Computed values

ωB97M-V/SMD//B3LYP-D4 predicts that the ring opening of SiH<sub>2</sub>(SiH<sub>2</sub>)<sub>4</sub> (an amorphous Si cluster model) by OH⁻ in aqueous solution at the Si-Si bond of SiH<sub>2</sub>-SiH<sub>2</sub> (with 3 extra explicit water molecules and 1 M etchant, via an associative route) (remark: this method missed its lab check) has a Gibbs energy of the product complex relative to the separated reactants (25 °C) of -83.9 kJ/mol. transition-state theory on rev-vdW-DF2//r2SCAN+rVV10 gives the reaction N-H* + YCp3 → N-Y(C5H5)2* + CpH (first ligand exchange) on β-Si<sub>3</sub>N<sub>4</sub>(0001) slab with 6.0 NH<sub>2</sub> and 6.0 NH surface sites per nm² (periodic cell with a 1.50 nm² cross section) (remark: r2SCAN+rVV10 missed its lab check on barriers) a log10 of the rate constant of crossing the barrier in s⁻¹ (from the adsorbed state, 100 °C) of -7.8, a log10 of the rate constant of crossing the barrier in s⁻¹ (from the adsorbed state, 200 °C) of -3.5, a log10 of the rate constant of crossing the barrier in s⁻¹ (from the adsorbed state, 300 °C) of -0.7 and a log10 of the rate constant of crossing the barrier in s⁻¹ (from the adsorbed state, 400 °C) of 1.2. LAK on r2SCAN geometries gives an O atom (bonded to 3 In and 1 Ga at 1.87 to 2.32 Å) in amorphous 3:2:1 indium-gallium-zinc oxide (defect-free, melt-quenched sample 7) (remark: such values missed their lab check; a learned potential made the glass) a quadrupole coupling C_Q of ¹⁷O of 4.14 MHz. PBEsol predicts that Zn-doped CaTiO<sub>3</sub> perovskite (1 Zn replacing Ca per 8 f.u.) (no residual stress, S.G. Pm, a ≤ b ≤ c in the pseudocubic frame) (remark: not checked against measurements; the perovskite cell's tilts and polarity may come from its cation order; includes local shifts around the defects) has a mean polar displacement of Ti along a of 0.047 Å, a mean polar displacement of Ti along b of 0.000 Å and a mean polar displacement of Ti along c of 0.127 Å. transition-state theory on rev-vdW-DF2//r2SCAN+rVV10 gives the reaction N-H* + SiCl4 → N-SiCl3* + HCl (first ligand exchange) on AlN(10-10) with full NH<sub>2</sub> coverage of the surface Al sites and full H coverage of the surface N sites (one per site) (0.93 nm² slab cell) (remark: r2SCAN+rVV10 missed its lab check on barriers; the products lie above the transition state; the saddle may be that of another motion) a log10 of the rate of crossing the barrier in s⁻¹ (from the gas at 1 Torr, per free site, 100 °C) of 3.5, a log10 of the rate of crossing the barrier in s⁻¹ (from the gas at 1 Torr, per free site, 200 °C) of 2.7, a log10 of the rate of crossing the barrier in s⁻¹ (from the gas at 1 Torr, per free site, 300 °C) of 2.1, a log10 of the rate of crossing the barrier in s⁻¹ (from the gas at 1 Torr, per free site, 400 °C) of 1.8, a log10 of the rate constant of crossing the barrier in s⁻¹ (from the adsorbed state, 100 °C) of 6.5 and a log10 of the rate constant of crossing the barrier in s⁻¹ (from the adsorbed state, 200 °C) of 7.8. LAK on r2SCAN geometries gives an O atom (bonded to 2 In and 1 Zn; to 2 In and 2 Zn without the defect; 2.56 Å from the defect) at an O vacancy (charge +2; the missing O was bonded to 4 In and 1 Zn; nearest metals Zn at 2.3 Å, In at 2.4 Å, In at 2.4 Å, In at 2.5 Å and In at 2.8 Å) in amorphous oxide of In and Zn in the atomic ratio 2:1 (remark: such values missed their lab check; a learned potential made the glass; includes a lasting rearrangement of the glass) a quadrupole coupling C_Q of ¹⁷O of 5.11 MHz. HSE06 gives interstitial Cl in amorphous In-Ga oxide (In:Ga = 2:1) (at a site where it rests at charge -1 as a chloride ion, with Cl bonded to In at 2.49 Å, In at 2.86 Å, Fermi level at the conduction band minimum, against ½Cl2) (remark: a learned potential made the glass; not checked against measurements; one site in one model) a formation energy (charge -1) of -0.53 eV. rev-vdW-DF2 gives the reaction SiH3Cl* → SiH2Cl* + H* on Ni-terminated δ-Ni2Si(100) (axes b < a < c) precovered with 5.7 CO per nm² (1.05 nm² cell) (remark: this method missed its lab check on clean surfaces' barriers; the layer rearranges into a higher form than its reference, and a lower one may exist; it may split as it lands) an activation barrier from the adsorbed reactant of 0.04 eV.